## V<sub>4</sub>Co<sub>5</sub>Sb<sub>5</sub> (I-4)
PET-OMat-S (machine-learned potential) results
heat of formation: -0.22 eV per atom

## NaBaCoH<sub>6</sub> (F-43m)
PET-OMat-S (machine-learned potential) results
heat of formation: -0.39 eV per atom